formula	case	theory	Ta-Cl distance (bond that the reaction breaks) [Å]	Ta-Cl Mayer bond order (bond that the reaction breaks)	Al-H distance (bond that the reaction breaks) [Å]	Al-H Mayer bond order (bond that the reaction breaks)	Ta-H distance (bond that the reaction forms) [Å]	Ta-H Mayer bond order (bond that the reaction forms)
the reactant complex of the gas-phase ligand exchange TaH3Cl2 + AlH3 → TaH4Cl + AlH2Cl	singlet	ωB97X-D3(BJ)	2.28	1.18	1.72	0.40	1.87	0.54